Computed values

Calculations on KHf4CN4 [R-3m] with DFT (r2SCAN) yield a mean Bader charge (K) of 0.78 e, a mean Bader charge (Hf) of 2.22 e, a mean Bader charge (C) of -2.23 e and a mean Bader charge (N) of -1.86 e.
Calculations on LaNi4Ir [Cmmm] with DFT (r2SCAN) yield a mean Bader charge (La) of 1.53 e, a mean Bader charge (Ni) of -0.16 e and a mean Bader charge (Ir) of -0.90 e.
With DFT (r2SCAN), we obtain for K2SrP4O12 [I-4] a mean Bader charge (K) of 0.90 e, a mean Bader charge (Sr) of 1.71 e, a mean Bader charge (P) of 3.85 e and a mean Bader charge (O) of -1.58 e.
With DFT (r2SCAN), we obtain for Rb3Al2H9 [P63/mmc] a mean Bader charge (Rb) of 0.83 e, a mean Bader charge (Al) of 2.35 e and a mean Bader charge (H) of -0.80 e.
Calculations on Ba3RhCu [P21/m] with DFT (r2SCAN) yield a mean Bader charge (Ba) of 0.91 e, a mean Bader charge (Rh) of -1.68 e and a mean Bader charge (Cu) of -1.05 e.
Calculations on LaCuAl4Ge2 [R-3m] with DFT (r2SCAN) yield a mean Bader charge (La) of 1.47 e, a mean Bader charge (Cu) of -3.23 e, a mean Bader charge (Al) of 1.61 e and a mean Bader charge (Ge) of -2.34 e.
With DFT (r2SCAN), we obtain for Ca2La3Ir2 [C2/m] a mean Bader charge (Ca) of 1.18 e, a mean Bader charge (La) of 0.78 e and a mean Bader charge (Ir) of -2.35 e.
With r2SCAN+rVV10, we obtain for C4H4BrN2NaO3 [C2/c] a mean Bader charge (Na) of 0.89 e, a mean Bader charge (C) of 1.25 e, a mean Bader charge (O) of -1.25 e, a mean Bader charge (N) of -1.33 e, a mean Bader charge (H) of 0.32 e and a mean Bader charge (Br) of -0.77 e.
Calculations on Sc6MoSb2 [P-62m] with DFT (r2SCAN) yield a mean Bader charge (Sc) of 1.33 e, a mean Bader charge (Mo) of -3.78 e and a mean Bader charge (Sb) of -2.10 e.
With r2SCAN+rVV10, we obtain for indium bismuthide [Fm-3m] a mean Bader charge (In) of 0.31 e and a mean Bader charge (Bi) of -0.31 e.
With DFT (r2SCAN), we obtain for Rh2TiGa [I4/mmm] a mean Bader charge (Rh) of -0.94 e, a mean Bader charge (Ti) of 1.53 e and a mean Bader charge (Ga) of 0.35 e.
With DFT (r2SCAN), we obtain for Tl2CdF8 [C2/m] a mean Bader charge (Tl) of 1.98 e, a mean Bader charge (Cd) of 1.57 e and a mean Bader charge (F) of -0.69 e.